First-principles data

Calculations on BaMg2Pb3S6 (No. 12) with DFT (PBEsol) (remark: without LO-TO splitting) yield a highest zone-center phonon frequency of 274 cm-1.

Calculations on InAgSSe (No. 166) (with the lattice vectors of YAgSSe) with MACE-MPA-0 (machine-learned potential) (remark: without LO-TO splitting) yield a highest zone-center phonon frequency of 210 cm-1.

With EAM (force field), we obtain for Ta5Mo3 (Pmm2) (remark: without LO-TO splitting) a highest zone-center phonon frequency of 227 cm-1.

With DFT (PBEsol), we obtain for MgSc2HfO6 (No. 148) (remark: without LO-TO splitting) a highest zone-center phonon frequency of 651 cm-1.

Calculations on V5Al (No. 65) with PET-MAD-S 1.6 (machine-learned potential) (remark: without LO-TO splitting) yield a highest zone-center phonon frequency of 392 cm-1.

Calculations on Hf3MoC4 (No. 47) with PET-OMat-S (machine-learned potential) (remark: without LO-TO splitting) yield a highest zone-center phonon frequency of 683 cm-1.

Calculations on ordered Hg0.25Mg0.75Te (No. 38) (+2% uniaxial deformation along [001]) with r2SCAN+D4 (remark: without LO-TO splitting) yield a highest zone-center phonon frequency of 284 cm-1.

Calculations on GeSc2Te4 (No. 166) (biaxially strained by +1.5% in the (0001) plane, cell otherwise fixed) with DFT-LDA (remark: without LO-TO splitting) yield a highest zone-center phonon frequency of 244 cm-1.

With DFT (PBEsol), we obtain for ZnGeO3 ilmenite (remark: without LO-TO splitting) a highest zone-center phonon frequency of 676 cm-1.

Calculations on NiAg4Sn (C2/m) with MACE-MPA-0 (machine-learned potential) (remark: doubtful: it relaxed to a cell whose proportions differ from the given one's by over 8%; without LO-TO splitting) yield a highest zone-center phonon frequency of 160 cm-1.

With r2SCAN meta-GGA, we obtain for CuBiS2 (R-3m) (remark: without LO-TO splitting) a highest zone-center phonon frequency of 420 cm-1.

With CHGNet 0.3.0 (machine-learned potential), we obtain for ordered CdS0.2Te0.8 (No. 160) (+0.8% uniaxial deformation along [1-100]) (remark: without LO-TO splitting) a highest zone-center phonon frequency of 190 cm-1.